Within r2SCAN, Cu20Be6Si (Fm-3m, No. 225) is found to have a computed energy band gap of 0.0 eV.

Within r2SCAN+rVV10, Pt2In2Te5 (P3m1) is found to have an E_f of -0.4 eV atom⁻¹.

Within r2SCAN+rVV10, Mg3ZrO5 (Pc) is found to have a computed smallest direct gap of 4.46 eV.

Within r2SCAN, the Co2B(332) surface (I4/mcm, No. 140) is found to have a surface energy of 2.8 J/m².

NiFe2O4 (I2_12_12_1, No. 24) was studied in r2SCAN+U, where its max. atomic moment equals 3.96 μ_B, its magnetic polarization J equals 0.00 T and its magnetic energy difference ΔE = E_other − EFM (lowest-energy other order) equals -193 meV per magnetic atom. Measurements on NiFe2O4 (inverse spinel, Fd-3m) find an ordered moment of 4.86 μB (for Fe, tetrahedral A site, neutron diffraction). Measurements on NiFe2O4 (trevorite, Fd-3m) find a saturation magnetisation of 0.339 T.

Within r2SCAN, ZnBe2Si3N6 (Cm, No. 8) is found to have an electronic part of the relative permittivity at the r²SCAN level of 4.51.

Cu4WO5 (C2/m) was studied in r2SCAN, where its E_f equals -1.1 eV atom⁻¹.

Within r2SCAN+rVV10, AlPO4-34 is found to have a net magnetization of 0.0 μB per atom.

Within r2SCAN, Ti3RuO8 (Immm, No. 71) is found to have a volumetric mass density of 4.91 g/cm^3, an energy above the lowest-energy combination of other phases of 46 meV per atom, an atomisation energy per atom of 6.34 eV atom⁻¹ and a density of states at the Fermi level of 0.05 per eV per atom.

Sr2ZnCoO4 (P3121) was studied in HSE06, where its net magnetization equals 0.0 μB per atom.

ThFe2Al3 (Cmmm, No. 65) was studied in r2SCAN, where its max. atomic moment equals 2.43 μ_B, its magnetic polarization J equals 0.00 T, its absolute value of the spin polarization at EF equals 0.00 % and its magnetic energy difference ΔE = E_other − EFM (lowest-energy other order) equals -20 meV per magnetic atom.

Within r2SCAN+rVV10, Al3NTe3 (C222_1, No. 20) is found to have an E_f of -0.7 eV atom⁻¹.

FePtInO5 (P1) was studied in r2SCAN+U, where its mean atomic volume equals 11 A^3/atom.

Cu4Fe2O5 (C2, No. 5) was studied in r2SCAN+U, where its volumetric mass density equals 4.74 g/cm^3.

Within HSE06, Mg3VO4 (P2/c, No. 13) is found to have a net magnetization of 0.0 μB per atom.

BaPbCr2O5 (P1, No. 1) was studied in r2SCAN+U, where its E_f equals -2.2 eV atom⁻¹.

Within r2SCAN, Nb2MnAl5 (P4/nmm, No. 129) is found to have an E_f of -0.4 eV atom⁻¹.

Within PBEsol+DMFT at 600 K with a fixed double counting, YCo2Cu2Al (Cmmm) (double counting: fixed, bands: pbesol, kelvin: 600) is found to have a magnetic-ion share of the DMFT DOS at the gap edge where that share is smaller (0 if gapless or if a wide band sets the gap) of 0.00 %.

stibiocolumbite (NbSbO4) was studied in an optimally tuned hybrid (PBE-based), where its tuned short-range Hartree–Fock exchange fraction equals 21.2 % and its Wannier function spread (tuning orbital) equals 1.15 Å².

Cu2Ru2O5 (P-1) was studied in r2SCAN, where its mean atomic volume equals 12 A^3/atom.

Fe9Sn (P4/mmm, No. 123) was studied in r2SCAN, where its E_f equals 0.1 eV atom⁻¹.

Within r2SCAN+rVV10, InAlSnO5 (P2_1/c, No. 14) is found to have a volumetric mass density of 5.72 g/cm^3, an energy above the lowest-energy combination of other phases of 112 meV per atom and an atomisation energy per atom of 5.28 eV atom⁻¹.

Within HSE06, Na4CaSI4 (I4/mmm, No. 139) is found to have a computed smallest direct gap of 4.26 eV and a computed fundamental gap including spin–orbit effects of 4.19 eV.

Cu3PdO4 (Fmmm, No. 69) was studied in r2SCAN+U, where its magnetic energy difference ΔE = E_other − EFM (lowest-energy other order) equals -24 meV per magnetic atom.